Compound & Case & Method & Remark & Quadrupole coupling C_Q of ⁶⁷Zn [MHz] & Field-gradient asymmetry η \\
\hline
a-InGaZnO₄ (low density, 5.53 g/cc) & Zn atom (bonded to 4 O; 3.34 Å from the defect) at an O vacancy holding one H (charge -1; as H on metal; the missing O was bonded to 3 In and 1 Ga; nearest metals Ga at 2.0 Å, In at 2.2 Å, In at 2.3 Å, In at 2.7 Å and In at 3.0 Å) & r²SCAN & such values missed their lab check; a learned potential made the glass; metals trap two of the electrons, and in HSE06 such forms are almost never as stable as charge +1 & 16.5 & 0.87 \\